Computed values

Task: estimate the GGA-PBEsol result for InN$_{2}$Sc [Cm].
Answer: hole mass (harmonic mean over directions) 0.673 m_e

Q: What does GGA-PBE give for Al$_{2}$NP [P-6m2] (remark: doubtful)?
A: The hole mass (harmonic mean over directions) is 1.210 m_e.

Q: What does r2SCAN meta-GGA give for a 2D form of Br$_{3}$IMg$_{2}$?
A: The hole mass (harmonic mean over directions) is 0.592 m_e and the mean in-plane Young's modulus of the sheet is 23.53 N/m.

Task: estimate the GGA-PBE result for baddeleyite-type TiO2 [P21/c] (remark: doubtful).
Answer: hole mass (harmonic mean over directions) 2.520 m_e
Measurements on TiO2 (anatase, I41/amd) find a hole mass of 0.8 m_e (298 K).